{"formula": "Rb2KF3", "sg": "C2/c", "xc": "PBE+D3(BJ)", "remark": "doubtful: it includes the strain energy of another functional's geometry", "enthalpy of mixing ΔH_mix from the Fm-3m end members KF and RbF [meV per atom]": 5.872}